LiBaPb3B3N6 [R-3m]; DFT (r2SCAN); CBM effective mass 0.43 m₀
chalcopyrite AgGaSe2 [I-42d]; DFT (r2SCAN); CBM effective mass 0.10 m₀
Y3AlTe6 [R-3]; DFT (PBEsol) (remark: doubtful: the gap is so narrow that the bands may be inverted); CBM effective mass 0.41 m₀
Si2CN4 [Aea2], -4.5% biaxial strain in the (010) plane, other dimensions held; GLLB-SC; CBM effective mass 0.83 m₀
Si3CSe8 [C2]; DFT (r2SCAN); CBM effective mass 0.92 m₀
rutile SnO2 [P42/mnm], +1.5% biaxial strain in the (100) plane; WC (remark: doubtful: the gap is so narrow that the bands may be inverted); CBM effective mass 0.16 m₀ [measured: unstrained SnO2 (P42/mnm): electron mass = 0.3 m_e (density-of-states)]
Cs2InCl5 [P4/mmm]; vdW-DF2; CBM effective mass 0.58 m₀
K2CaI4 [I4/mmm]; DFT-LDA (remark: doubtful); CBM effective mass 0.53 m₀